We ran DFT-r2SCAN on CaBeSi (I41md) and found that its energy of formation is -0.32 eV/atom.
When TaNiB (Pnma) is calculated with DFT-r2SCAN, the shear modulus is 187 GPa and the Young's modulus is 461 GPa.
When Gd6FeTe2 (P-62m) is calculated with DFT-r2SCAN, the shear modulus is 24 GPa and the Young's modulus is 63 GPa.
When KLiCrO4 (P63) is calculated with DFT-PBE, the energy of formation is -2.06 eV/atom.
We ran LAK on LiBaP (P63/mmc) and found that its net moment is 0.00 μB/atom.
When Ca4PbO5 (R-3m) is calculated with DFT-r2SCAN, the net moment is 0.00 μB/atom.
When EuMoN2 (R-3m) is calculated with DFT-PBE, the net moment is 1.61 μB/atom.
When Cs2ReOF4 (P4/mmm) is calculated with DFT-PBE, the net moment is 0.00 μB/atom.